DFT results

DD-r2SCAN predicts that a pair made of antisite Zn on the Ga sublattice and interstitial H in InGaZnO4 [P2/m, monoclinic] (ordered-cation model, N↑ − N↓ equivalent to 1 μB at q = +1 and 0 μB at q = 0) (remark: from an extrapolated curve; such values missed their lab check) has a Franck–Condon shift dFC in charge state +1, from the geometry of charge state 0 of 0.89 eV and a S (q = +1, from the q = 0 geometry) of 29.
HSE06 on r2SCAN+rVV10 geometries gives single-layer SnSe with the SnS-type structure (-2% in-plane biaxial strain, relaxed starting from a polar phase) (remark: not checked against measurements) a computed band gap of 1.44 eV.
PBEsol ΔSCF on r2SCAN+rVV10 geometries gives a surface Mo atom (bonded to 10 Mo, and to 2 C and W of the adsorbate; level with the adsorbate-free surface's top heavy atom) beside the adsorbed product of the step W(CO)5* → W(CO)4* + CO* (earlier: W(CO)6 dissociates at its bond to CO) on uncovered (110) face of molybdenum (0.89 nm⁻² coverage) (remark: its lab check passed, but had no case like this; the product may have lower forms) an EB(Mo 3d5/2) (EF = 0, calibrated to one experimental line) of 227.68 eV and a Mo 3d5/2 CLS relative to the substrate component of -0.22 eV.
HSE06 on r2SCAN+rVV10 geometries gives w-AlN:Yb with Yb at 16.7% of cation sites (zero stress, one Al40Yb8N48 SQS supercell, best unconstrained minimum-energy path found for switching 48 f.u.) (remark: not checked against measurements) a ferroelectric switching barrier of 70.4 meV per formula unit.